According to r2SCAN+rVV10, a freestanding (-111)-oriented monoclinic Hf<sub>0.5</sub>Zr<sub>0.5</sub>O<sub>2</sub> (P21/c) thin film with a thickness of 6 cation layers (Hf and Zr in alternate planes, bare, doped with 1 Ta for Hf and 1 N for O per 44 Å² cell, dopants in the middle layers) (remark: not checked against measurements) has a Ta incorporation energy (source: monoclinic TaON, sink: monoclinic HfO<sub>2</sub>) of 0.498 eV per Ta and an absolute difference in vacuum-level step between the doped and undoped films of 0.17 eV.